Calculated properties

When Li<sub>2</sub>La<sub>2</sub>Ge<sub>3</sub> in Cmcm is calculated with r2SCAN meta-GGA, the E<sub>form</sub> is -0.8 eV atom⁻¹. When LaAgPb in P6<sub>3</sub>mc is calculated with GGA-PBE, the E<sub>form</sub> is -0.5 eV atom⁻¹. We ran r2SCAN meta-GGA on AlBN2 in P21/c and found that its E<sub>form</sub> is -1.3 eV atom⁻¹. We ran r²SCAN+U on V<sub>3</sub>Mo<sub>2</sub>O<sub>6</sub> in C2/m and found that its E<sub>form</sub> is -2.0 eV atom⁻¹.